Computed values

When Cu2MgSnSe4 (I-42m) is measured, the density is 5.188 g/cm³ (tetragonal, directly measured density). We ran HSE06 on stannite-type Cu2MgSnSe4 and found that its calculated direct gap E_g^dir is 1.04 eV, its calculated band-gap energy (incl. SOC) is 0.97 eV, its mass per unit volume is 5.01 g/cm^3 and its ΔE vs. competing phases is -4 meV atom⁻¹. When Ta8Mo [I4/mmm, No. 139] (compare: mixture) is calculated with BEEF-vdW, the E_f (BEEF-vdW) is -0.039 eV atom⁻¹, the standard deviation σ_BEEF of the formation energy E_f is 0.007 eV atom⁻¹, the spread in the energy relative to the mixture of competing phases is 17 meV atom⁻¹ and the fraction of ensemble samples in which its formation from the competing phases is energetically favourable is 26 %. When KSn2Se3 [P-3m1, No. 164] is calculated with r²SCAN+rVV10, the average volume per atom is 27.8 Å³/atom. We ran PBEsol on the (201) face of Ti3Si [P42/n, No. 86] and found that its vacuum work function is 3.69 eV. When the (112) face of Pt12Si5 [I4/m, No. 87] is calculated with r2SCAN, the surface energy γ is 1.41 J/m^2. When Rb2CrO3 [C2/c, No. 15] is calculated with r2SCAN (remark: the magnetic order is undecided), the magnetic moment per atom is 0.33 μB per atom. When NbCuGa [Amm2, No. 38] is calculated with r2SCAN, the line resistivity at 8 nm linewidth and 300 K (square cross-section, r2SCAN with any spin-orbit coupling correction) is 60.8 μΩ-cm, the electron Drude lifetime τ_D at room temperature from r2SCAN, with spin–orbit correction if any is 19.0 fs, the phonon-limited resistivity at 77 K from the Ziman formula (r2SCAN, including any spin-orbit correction) is 4.41 μΩ-cm, the plasma frequency (r2SCAN, with any SOC correction) is 2.78 eV, the (1/ρ)(dρ/dT) of the phonon-limited resistivity at room temperature in r2SCAN with any SOC correction is 0.370 % per K and the maximum-to-minimum directional resistivity ratio is 1.06. We ran r2SCAN on MgTiMoSe4 [Cm, No. 8] and found that its shear elastic modulus is 38 GPa and its elastic modulus is 98 GPa.